CuPt-type InGaAs2(11-20) slab, slab thickness = 8.3 Å
functional: PET-OMat-S+D3(BJ) (machine-learned potential)
surface energy σ: 0.7 J m-2

rhombohedral Al2NP(10-10) slab (R-3m), slab thickness = 5.4 Å
functional: DFT-PBEsol
D(E) averaged from about 0.2 eV below to about 0.2 eV above EF: 0.244 states/eV per atom

trigonal Hf4SeS3Te4 (P3m1), two-dimensional crystal, 1 monolayer
functional: DFT (LDA)
D(E) averaged from about 0.2 eV below to about 0.2 eV above EF: 0.192 states/eV per atom

monoclinic SnGe3Si2N8 (Pm), neutral N vacancy (site 3 of 8), supercell of 42 atoms
functional: DFT-r2SCAN
remark: doubtful
total spin magnetic moment of the cell: 1 Bohr magnetons

rutile RuO2(100) slab, slab thickness = 11.2 Å
functional: SevenNet-l3i5 (machine-learned potential)
surface energy σ: 1.4 J m-2

rhombohedral Ge4TeSe3 (R3m)
functional: PET-MAD-S 1.6 (machine-learned potential)
G_Hill: 16.74 GPa
Hill-averaged Young's modulus: 41.56 GPa
elastic constant C11: 74.76 GPa
elastic constant C12: 19.94 GPa
elastic constant C13: 24.49 GPa
elastic constant C33: 20.32 GPa

tetragonal HfTa2C3 (I4/mmm), P atom occupying a C lattice site (next to 4 Hf and 2 Ta), site fraction 1/15
functional: r2SCAN+D3(BJ)
D(E) averaged from about 0.4 eV below to about 0.4 eV above EF: 0.292 states/eV per atom

In5P2AsSb2 (R3m), (11-20) surface, 8.7 Å film
functional: HSEsol
calculated band gap: 1.4 eV